Calculated properties

ωB97M(2) with measured sublimation enthalpies gives the reaction NiCp(NO)(g) + 5 HCOOH(g) → Ni(s) + 10 CO(g) + 15/2 H2(g) + NO(g) (remark: the same calculation in ωB97M-V missed its lab check) an enthalpy of reaction at 298 K of 8.16 eV.